tetragonal N2TiV (space group P4/mmm); optPBE-vdW; V/N: 9.2 Å³ per atom
hexagonal CoMn3 (space group P63/mmc); r²SCAN; lattice parameter along the a axis: 4.918 angstrom; c: 3.907 angstrom
tetragonal Pd5Si2Y2 (space group P4/mmm), tin dopant on a silicon site, substitution level 1/8; HSE06; D(E) averaged from about 0.4 eV below to about 0.4 eV above EF: 0.262 states/eV per atom
Cd3S2Se (space group P63mc), (10-10) surface, 10.9 Å film; LDA; CBM depth below vacuum: 4.84 eV
tetragonal MnNi5Pt4 (space group P4/m); SevenNet-l3i5 (machine-learned potential); lowest q = 0 optical phonon frequency ν_opt (minus sign if imaginary): 82.10 1/cm
tetragonal Au2CoZn5 (space group I4/mmm), (100)-oriented surface, 5.9 Å thick; r²SCAN; surface formation energy: 1.22 J/m2
cubic I6Rb2Re (space group Fm-3m), (111)-oriented surface, 19.4 Å thick; TASK (remark: not the ground state); maximum spin magnetic moment on a single atom: 2.853 μ_B
wolframite-type MgMoO4 (space group P2/c), Ge substituting for O (next to 1 Mg and 2 Mo), 1 in 16; r²SCAN (remark: doubtful: two programs disagree under PBEsol); maximum spin magnetic moment on a single atom: 0.482 μ_B
rhombohedral NiS2Te (space group R-3m), (11-20)-oriented surface, 5.1 Å thick; r2SCAN-L; workfunction: 5.00 eV
cubic GaPdY2 (space group Fm-3m), neutral palladium on the yttrium site, supercell size: 32 atoms; r²SCAN; mean radial displacement of the defect's first coordination shell (positive outward): -0.101 angstrom; displacement d_max of the most displaced host atom: 0.273 angstrom
orthorhombic Ag2SSiTe2 (space group Cmc21); B3LYP; calculated E_gap: 1.72 eV
rhombohedral Rh2Sr3Zn (space group R-3c), barium dopant on a strontium site, substitution level 1/12; AM05 (remark: doubtful: it includes the strain energy of another functional's geometry); substitutional energy: 0.05 eV
monoclinic Bi3CoMn2S6 (space group C2/m); r²SCAN; D(E) averaged from about 0.4 eV below to about 0.4 eV above EF: 0.391 states/eV per atom; spin polarization ratio near the Fermi energy: 61.20 %; maximum spin magnetic moment on a single atom: 3.855 μ_B
FeSeS (space group P21/c), neutral Fe vacancy, 24-atom cell; HSE06; mean radial displacement of the defect's first coordination shell (positive outward): 0.059 angstrom; displacement d_max of the most displaced host atom: 0.205 angstrom
rhombohedral H3LiMg (space group R-3); PET-OMat-S+D3(BJ) (machine-learned potential); formation energy: -0.33 eV atom⁻¹
monoclinic Sb4SeTe3Ti4 (space group C2); PET-MAD-S 1.6 (machine-learned potential); bulk elastic modulus: 73 GPa